Compound  Space group  Functional  Mass that the first step gives off as F2 [%]
Al3Sn2F17  P-1  DFT-r2SCAN  5.9
PbBeF6  P-1  DFT-r2SCAN  5.8
MnTi2F9  P-3m1  DFT-r2SCAN  5.9
Pd2SnF12  R-3  DFT-r2SCAN  6.8
AlSnF7  Cmcm  DFT-r2SCAN  6.8
PbAlF7  Imma  DFT-r2SCAN  5.2
Mn2HfF12  R-3  r²SCAN+U  7.4